Calculated properties

DFT-HSE06 predicts that a Ti-on-Ga substitution (Ti_Ga) in zincblende gallium(III) phosphide (space group #216) (charge -1, spin 1, about Td symmetry, nucleus: P with 3 Ga at 2.33 Å and 1 Ti at 2.45 Å, 2.45 Å from the atom with the most spin, mean of 4 alike) (remark: the isotropic part lacks core polarization) has a principal ³¹P hyperfine value (smallest in size) of -47.8 MHz, a principal ³¹P hyperfine value (middle in size) of -47.8 MHz and a principal ³¹P hyperfine value (largest in size) of -50.2 MHz.